Calculated properties

Crystal; Space group; System; Functional; Remark; Result
a-SiO2 with an OH site density of 4.1 sites/nm²; -; "reaction O-[C5H13O2Si]* + MoCl5 → O-MoCl4* + [C5H13O2Si]Cl at a full inhibitor layer of trimethoxy(propyl)silane (bound by Si(nPr)(OMe)3 + H* → SiC5H13O2* + CH4O; 2.8 per nm²), 1.45 nm² supercell"; rev-vdW-DF2//r²SCAN+rVV10; "not checked against measurements; an unconfirmed saddle; one patch of a glass that a learned potential made; the slab has a lower form"; "transition-state energy (relative to the separated reactants) 1.90 eV; activation barrier (from the adsorbed state) 2.38 eV"
InAs; F-43m; 30° Shockley partial, Burgers vector 1/6⟨112⟩, line along ⟨110⟩, glide plane (111), core structure: glide set, with its core atoms paired along the line, dipole array with cores 21 Å apart; HSE06 on r²SCAN geometries; "this method missed its lab check; the cell has little or no gap, so it may not be converged"; "highest filled level above the bulk valence band (over both cores, with a bulk gap of 0.36 eV) 0.24 eV; lowest empty level above the bulk valence band (over both cores, with a bulk gap of 0.36 eV) 0.40 eV"
Si0.5Ge0.5(001)-(2×1), clean surface; -; reaction SiH2Cl2(g) → SiHCl2* + H* (dissociative adsorption) at the two atoms of one dimer (bare Si and bare Si), 2.46 nm² surface cell; transition-state theory on HSE06-D3(BJ)//r²SCAN+rVV10; "r2SCAN+rVV10 missed its lab check on barriers; one random arrangement of the alloy"; "log10 of the rate constant of crossing the barrier in s⁻¹ (from the adsorbed state, 800 °C) 11.1; log10 of the rate constant of crossing the barrier in s⁻¹ (from the adsorbed state, 1000 °C) 11.2"
gas-phase reaction SnH2Et2 → SnHEt2 + H; -; -; ωB97M-V//PBE0-D3(BJ); -; "bond dissociation enthalpy at 298 K 317.7 kJ/mol; Gibbs energy of reaction at 298 K and 1 bar 281 kJ/mol; Gibbs energy of reaction at 500 K and 1 bar 256 kJ/mol; Gibbs energy of reaction at 700 K and 1 bar 230 kJ/mol"